| formula | symmetry | system | functional | difference between the largest and the smallest expansion along the cell's axes, from 300 K to 1400 K, in dynamics under a universal potential [10⁻⁶/K] |
|---|---|---|---|---|
| Ca3Ni4Ga4 | I-43m | temperature: 1400 | PET-MAD | 0.0 |